{"formula": "Zn₂HgCdS₄", "sg": "P3m1, #156", "xc": "DFT (PBEsol)", "bulk modulus B [GPa]": 67}
{"formula": "NbVC₂", "sg": "P4/mmm, #123", "xc": "DFT (PBE)", "bulk modulus B [GPa]": 296}
{"formula": "Zn₂SeTe", "sg": "P2, #3", "xc": "Stillinger-Weber (force field)", "remark": "doubtful: it relaxed to a cell whose proportions differ from the given one's by over 8%", "bulk modulus B [GPa]": 93}
{"formula": "ZnGeN₂", "sg": "R3m, #160", "xc": "DFT (PBEsol)", "bulk modulus B [GPa]": 166}
{"formula": "HgZnSe2", "sg": "P3m1", "xc": "Stillinger-Weber (force field)", "bulk modulus B [GPa]": 59}
{"formula": "AlNiRuTa", "sg": "P4mm, #99", "xc": "PET-OMat-S (machine-learned potential)", "bulk modulus B [GPa]": 192}
{"formula": "wurtzite InN", "sg": "P6₃mc, #186", "xc": "PBE+D3", "bulk modulus B [GPa]": 125, "experiment": "bulk modulus 139 GPa (wurtzite, from measured elastic constants)"}
{"formula": "PbFe2ZrO6", "sg": "R3", "xc": "SevenNet-l3i5 (machine-learned potential)", "bulk modulus B [GPa]": 122}
{"formula": "B₇N₂P₃As₂", "sg": "Imm2, #44", "xc": "DFT (PBEsol)", "bulk modulus B [GPa]": 186}
{"formula": "InYN₂", "sg": "R3̄m, #166", "xc": "MACE-MPA-0 (machine-learned potential)", "bulk modulus B [GPa]": 139}
{"formula": "CuPt-ordered Ga₂PAs", "xc": "MACE-MPA-0 (machine-learned potential)", "bulk modulus B [GPa]": 75}
{"formula": "Pb₃CaSe₂S₂", "sg": "P4/mmm, #123", "xc": "PET-MAD-S 1.6 (machine-learned potential)", "bulk modulus B [GPa]": 55}